DFT results

At the optPBE-vdW level, the (11-20) surface of In3AlAs4 (P3m1) (8.4 Å film) (remark: doubtful: it includes the strain energy of another functional's geometry) shows a surface energy of 0.51 J m⁻². At the HSE06 level, a (110) slab of L10 PtHg (slab thickness = 12.6 Å) (remark: doubtful: it includes the strain energy of another functional's geometry) shows a surface energy of 0.97 J m⁻². At the HSE06 level, the (010) surface of La6SbTe3S2 (C2/m) (6.5 Å film) (remark: doubtful: it includes the strain energy of another functional's geometry) shows a surface energy of 0.81 J m⁻². At the PBEsol level, the (11-20) surface of MnFe (P-6m2) (4.9 Å film) (remark: doubtful) shows a surface energy of 3.52 J m⁻². At the TM level, a (110) slab of Ir1 Rh1 Sn1 Zn1 (F-43m, #216) (slab thickness = 8.8 Å) (remark: doubtful: it includes the strain energy of another functional's geometry) shows a surface energy of 1.67 J m⁻². At the HSE06 level, the (10-10) surface of Zr6PdSe2 (P-62m) (19.3 Å film) (remark: doubtful: it includes the strain energy of another functional's geometry) shows a surface energy of 1.32 J m⁻². At the PBEsol level, a (11-20) slab of Cu3 Pt1 (R-3m, #166) (slab thickness = 4.0 Å) shows a surface energy of 2.07 J m⁻². At the r²SCAN level, a (001) slab of Mo5 Nb1 W6 (Immm, #71) (slab thickness = 20.1 Å) shows a surface energy of 3.32 J m⁻².